First-principles data

r2SCAN meta-GGA predicts that AgLiZnGeTe$_{4}$ [I$\bar{4}$, #82] has a formation energy of -0.4 eV/atom. SevenNet-l3i5 (machine-learned potential) gives LaPtPdIn$_{2}$ [P4/nmm, #129] (+1.5% shear strain between [110] and [001]) an energy relative to the unstrained cell of 0.154 meV/atom and a shear stress of 0.147 GPa. LDA (VWN) predicts that BiSbTe [P4/nmm, #129] has a density of states within about 0.2 eV of the Fermi level of 0.376 states/eV per atom. MACE-MPA-0 (machine-learned potential) gives BaLaNO [Pca2$_{1}$, #29] (remark: doubtful: it relaxed to a cell whose proportions differ from the given one's by over 8%) a formation energy of -2.0 eV/atom. SCAN predicts that Cd3PbTe4 [Pm-3m] has a density of states within about 0.2 eV of the Fermi level of 0.239 states/eV per atom. SevenNet-0 (machine-learned potential) gives HfNi$_{2}$Sb [Fm$\bar{3}$m, #225] a lowest optical phonon at the zone centre (negative if imaginary) of 110.9 cm⁻¹. EAM (force field) predicts that Ta$_{3}$W$_{2}$Co [Cmmm, #65] has a shear modulus (Hill average) of 80.76 GPa, a Young's modulus (Hill average) of 213.3 GPa, a Poisson's ratio (Hill average) of 0.320, a longitudinal speed of sound in a polycrystal of 4.287 km/s, a transverse speed of sound in a polycrystal of 2.204 km/s and an elastic Debye temperature of 290.8 K. MACE-MPA-0 (machine-learned potential) predicts that PuO [R$\bar{3}$m, #166] (+2.4% uniaxial strain along [1-100]) (remark: doubtful) has an energy relative to the unstrained cell of 4.196 meV/atom and a uniaxial stress, positive in tension of 3.732 GPa. DFT (PBEsol) gives SnGeSc4Se8 [R3m] a calculated band gap of 0.7 eV. DFT (PBEsol) predicts that CaSnSb$_{2}$ [I$\bar{4}$2d, #122] has a formation energy of -0.3 eV/atom. DFT (PBEsol) predicts that karrooite (MgTi2O5) [Cmcm] (+0.8% biaxial strain in the (010) plane) has an energy relative to the unstrained cell of 1.148 meV/atom and a mean in-plane stress, positive in tension of 2.265 GPa. BEEF-vdW gives C6Cl4S6Fe2 [C2/m] (at 2 GPa) a volume of 24 Å³/atom. r2SCAN meta-GGA gives FeCo$_{8}$ [I4/mmm, #139] a magnetic moment of 1.9 μB/atom. DFT (PBEsol) predicts that CoPd4NiSn2 [Amm2] has a volume of 15 Å³/atom. r2SCAN+D3(BJ) gives W4Te7S [Pm] (-0.75% biaxial strain in the (001) plane) a density of states within about 0.4 eV of the Fermi level of 0.219 states/eV per atom, an energy relative to the unstrained cell of 1.543 meV/atom and a mean in-plane stress, positive in tension of -1.407 GPa. PET-OMAD-S (machine-learned potential) gives Sr$_{2}$MgTe$_{3}$ [P$\bar{3}$m1, #164] a bulk modulus of 39 GPa.